[r²SCAN+rVV10] α-cristobalite SiO2(101) with 4.9 single silanols per nm², reaction O-H* + GeCl4 + NH3 → O-GeCl3* + NH3·HCl (first ligand exchange), 1.63 nm² cell (remark: not checked against measurements): pre-reaction co-adsorption energy of both molecules, negative if bound = -1.25 eV, pre-desorption reaction energy E_rxn (vs. separated reactants) = -1.76 eV